Substitutional Ar on the Ir site at the 1/2⟨110⟩ 60° dislocation in Ir (No. 225) (Burgers vector 1/2⟨110⟩, line along ⟨110⟩, glide plane (111), one defect per 8.1 Å of line) was studied in DFT (PBEsol), where its separation between the most favourable binding site and the centre of the dislocation core equals 3.6 Å.